DFT results

SnO (tin monoxide), two-dimensional crystal
functional: DFT-r2SCAN
remark: doubtful: it includes the strain energy of another functional's geometry
formation energy from the elements: -1.3 eV per atom

La$_{2}$ScAlO$_{6}$ (space group I4/m, no. 87)
functional: DFT-HSE06
calculated band gap: 5.0 eV